DFT results

When LiBiOTe (P4/nmm) is calculated with r2SCAN, the high-frequency dielectric constant ε∞ (r2SCAN) is 9.44. When neutral v_Tl in KTlI4 (I4mm) (Tl-rich limit) is calculated with r2SCAN+rVV10, the energy of formation is 2.15 eV. We ran revTPSS on Zr3Ni (Cmcm) and found that its volume per atom is 19.4 Å³ per atom. We ran r2SCAN0 on MnAl7F24 (P-1) and found that its formation energy is -3.85 eV atom⁻¹. We ran r2SCAN+rVV10 on La4Mg3MnBi4 (P-42m) and found that its incompressibility is 51 GPa. When Bi2O5 (C2/c) is calculated with r2SCAN+rVV10, the incompressibility is 112 GPa. When the (210) surface of A15 Mo3Al (Pm-3n) is calculated with PBEsol, the surface formation energy is 3.13 J/m². When Ca2La3Ge3 (P63/mcm) is calculated with PBEsol, the shear modulus of elasticity is 32 GPa and the elastic modulus is 78 GPa.